monoclinic LuZr₂N₃ (C2/m), neutral V_N center by r²SCAN -> net moment change per monovacancy (ΔM_vac) 0.00 μB
ScAl7N8 (Cm), neutral N vacancy by r²SCAN -> net moment change per monovacancy (ΔM_vac) 1 μB
Sr2VN3 (C2/c), neutral N vacancy by r²SCAN -> net moment change per monovacancy (ΔM_vac) 1 μB
orthorhombic ZrNiIr (Imma), neutral V_Ni center by r²SCAN -> net moment change per monovacancy (ΔM_vac) 0.00 μB
monoclinic Ag₂HgGeS₄ (Pc), neutral V_S center by r²SCAN -> net moment change per monovacancy (ΔM_vac) 0.00 μB
monoclinic BiAuO₂ (P2₁/m), neutral V_O center by r²SCAN -> net moment change per monovacancy (ΔM_vac) 0.00 μB
orthorhombic Ba₂Pd₂Ge (Fdd2), neutral V_Ba center by r²SCAN -> net moment change per monovacancy (ΔM_vac) 0.00 μB
monoclinic OsAsSe (P2₁/c), neutral V_Se center by r²SCAN -> net moment change per monovacancy (ΔM_vac) 0.00 μB
hexagonal Ti₃AlC₂ (P6₃/mmc), neutral V_Al center by r²SCAN -> net moment change per monovacancy (ΔM_vac) 0.00 μB
tetragonal TaMnIr₂ (P4/mmm), neutral V_Mn center by r²SCAN -> net moment change per monovacancy (ΔM_vac) 6.13 μB
CaZn(CO3)2 (R-3), neutral O vacancy by r²SCAN -> net moment change per monovacancy (ΔM_vac) 0.00 μB
hexagonal HfMnGe (P6̄2m), neutral V_Mn center by r²SCAN -> net moment change per monovacancy (ΔM_vac) -2.93 μB
orthorhombic Ca₃CuAg (Pmc2₁), neutral V_Cu center by r2SCAN+rVV10 -> net moment change per monovacancy (ΔM_vac) 0.00 μB
PtZn2Al (F-43m), neutral Zn vacancy by r²SCAN -> net moment change per monovacancy (ΔM_vac) 0.00 μB
monoclinic AgSbBr₄ (C2/c), neutral V_Sb center by r2SCAN+rVV10 -> net moment change per monovacancy (ΔM_vac) 0.00 μB
Ba4SiAs4 (P-43n), neutral Si vacancy by r2SCAN+rVV10 -> net moment change per monovacancy (ΔM_vac) 0.00 μB
orthorhombic CuSiO₃ (Pmma), neutral V_O center by r²SCAN -> net moment change per monovacancy (ΔM_vac) 0.00 μB
YCoBN (P4/nmm), neutral N vacancy by r²SCAN -> net moment change per monovacancy (ΔM_vac) 0.00 μB
tetragonal LaPdCuSi₂ (I4̄m2), neutral V_Pd center by r²SCAN -> net moment change per monovacancy (ΔM_vac) 0.00 μB
delafossite CuScO₂ (R3̄m), neutral V_O center by r²SCAN -> net moment change per monovacancy (ΔM_vac) 0.00 μB
perovskite PbRuO₃ (Pnma), neutral V_O center by r²SCAN -> net moment change per monovacancy (ΔM_vac) -0.07 μB
GeSbTe2Se (Cmc21), neutral Ge vacancy by r2SCAN+rVV10 -> net moment change per monovacancy (ΔM_vac) 0.00 μB
monoclinic SnGeS₃ (P2₁/c), neutral V_S center by HSE06+D3 -> net moment change per monovacancy (ΔM_vac) 0.00 μB
monoclinic Ag₂SnTe₃ (Cc), neutral V_Ag center by r²SCAN -> net moment change per monovacancy (ΔM_vac) 0.00 μB
LuTaN2 (P63/mmc), neutral N vacancy by r²SCAN -> net moment change per monovacancy (ΔM_vac) 0.98 μB
orthorhombic Y₂InN (Cmcm), neutral V_In center by r²SCAN -> net moment change per monovacancy (ΔM_vac) -0.35 μB
cubic ordered Mg₀.₇₅Cd₀.₂₅Se (P4̄3m), neutral V_Se center by HSE -> net moment change per monovacancy (ΔM_vac) 0.00 μB
cubic Dy₃Se₄ (I4̄3d), neutral V_Se center by r²SCAN (remark: 4f moments left out) -> net moment change per monovacancy (ΔM_vac) 0.00 μB
monoclinic Li₂CuCo₂O₆ (C2/m), neutral V_O center by r2SCAN+U -> net moment change per monovacancy (ΔM_vac) 2 μB
monoclinic Bi₄Al₇CrO₁₈ (P2), neutral V_O center by r²SCAN -> net moment change per monovacancy (ΔM_vac) 0.00 μB
ScTaN2 (P63/mmc), neutral N vacancy by r²SCAN -> net moment change per monovacancy (ΔM_vac) 0.00 μB
monoclinic ZnWO₄ (P2/c), neutral V_O center by GGA-PBEsol -> net moment change per monovacancy (ΔM_vac) 0.00 μB